Calculated properties

Formula; Space group; Case; experiment; Functional; Remark; Result
C40 CrSi2; P6222; +1% uniaxial strain along [0001]; unstrained CrSi2 (P6222): smallest direct gap = 0.67 eV (optical absorption); LDA; -; computed lowest direct bandgap 0.521 eV
BeZnTe2; Pm; -; -; TPSSh; -; computed lowest direct bandgap 2.634 eV
Ti2ZnGa; P4/mmm, No. 123; -; -; PET-OMat-S (machine-learned potential); -; "VRH shear modulus G 41.53 GPa; VRH-averaged elastic modulus E 110.9 GPa; C11 162.7 GPa; C12 64.30 GPa; C13 106.1 GPa; C33 131.0 GPa"
R-Nb2O5; C2/m; -1% biaxial strain in the (010) plane; unstrained Nb2O5 (phase not stated): electron mass = 3 m_e (density-of-states); TASK; -; electron effective mass m* 0.64 mₑ
ZrCo5; F-43m, No. 216; -; -; LAK; -; "electronic density of states near the Fermi level (within about 0.2 eV) 0.994 states/eV per atom; spin polarization around the Fermi energy -51.67 %; largest single-site spin moment (m_max) 1.993 Bohr magnetons"
TiCrIrZn; F-43m, No. 216; uniaxial [001] strain of -2%; -; optB88-vdW; -; "electronic density of states near the Fermi level (within about 0.2 eV) 0.260 states/eV per atom; average electron speed at the Fermi level 2.234 10⁵ m/s; spin polarization around the Fermi energy -66.02 %; largest single-site spin moment (m_max) 2.769 Bohr magnetons"
ZrMn2Zn3; P4/mmm, No. 123; -; -; r2SCAN; -; "electronic density of states near the Fermi level (within about 0.4 eV) 0.503 states/eV per atom; largest single-site spin moment (m_max) 3.896 Bohr magnetons"
Mn2Pt5Co; P3m1, No. 156; -; -; SevenNet-l3i5 (machine-learned potential); -; "C44 29.11 GPa; Hill-averaged Poisson ratio 0.376; longitudinal sound velocity v_l (polycrystalline) 3.039 km/s; polycrystalline shear wave velocity 1.356 km/s; Debye temperature from elastic wave velocities 188.1 K"
PtNi2Ga; I-4m2, No. 119; -; -; PBEsol; -; "electronic density of states near the Fermi level (within about 0.2 eV) 1.262 states/eV per atom; average electron speed at the Fermi level 2.153 10⁵ m/s"
Ir2PtNiSi4; Amm2, No. 38; -; -; PET-OMat-S (machine-learned potential); without LO-TO splitting; highest Γ-point phonon frequency 416 cm^-1
WBO4; I-4; -; -; PBEsol; -; atomic volume 16.4 Å3/atom
Bi2Te3-type diindium tritelluride; R-3m, No. 166; pressure: 1 GPa; -; r2SCAN+D3(BJ); -; relative change in volume ΔV/V_0 -2.764 %
HfZr2S3Se3; Cm, No. 8; (001)-plane biaxial strain: -0.8%; -; HLE16; -; computed lowest direct bandgap 1.118 eV
Sc3Hf3MnTeSe; P-6, No. 174; AFM, alternating (10-10) planes; -; BEEF-vdW; -; total magnetic moment per atom 0.00 Bohr magnetons per atom
Ti6Si2BC; C2/m; -1% biaxial strain in the (001) plane; -; r2SCAN; -; "a 10.23 Å; b-axis lattice constant 3.190 Å; lattice constant c 8.389 Å; density 4.440 g/cm3; mean distance to the closest neighbouring atom 2.231 Å; minimum first-shell distance around Si 2.608 Å"
ZrPd2In; P4/mmm, No. 123; -; -; PBEsol; -; "C13 100.6 GPa; C33 167.3 GPa; C44 32.20 GPa; Hill-averaged Poisson ratio 0.379; longitudinal sound velocity v_l (polycrystalline) 4.214 km/s; polycrystalline shear wave velocity 1.860 km/s"